First-principles data

TASK on r²SCAN geometries run on 4H-SiC (P63mc) with S on 2.78% of the Si sites (1.3×10²¹ cm⁻³), periodic array of neutral dopants, site beside 4 C (hexagonal), at the undoped r2SCAN lattice, site symmetry m, no spin-orbit coupling (remark: not checked against measurements) finished: theoretical bandgap of the undoped material = 2.955 eV
r²SCAN+rVV10 with HSE06 band edges run on Ge4SeS3 in P-1, Au on Ge's site, an ordered alloy, on the 2i site with 2 S + 1 Se neighbours at a mean 2.48 Å (remark: a further charge may be stable; this method missed its lab check) finished: maximum stable charge state, q_max = 1 e, lowest stable charge state q = -3 e
RPBE run on Nb/WC(0001) (W-terminated, clean), single adatom (remark: the same calculation in r2SCAN+rVV10 missed its lab check on metal adatoms) finished: energy change on adsorbing an isolated atom on the surface (negative if bound) = -5.345 eV
HSE06 run on N on O's site in amorphous In-Ga oxide (In:Ga = 1:5) (remark: a learned potential made the glass; not checked against measurements, and a related check on crystals missed; a single hole may be bound too weakly) finished: spread (standard deviation) of the effective U across sites = 0.54 eV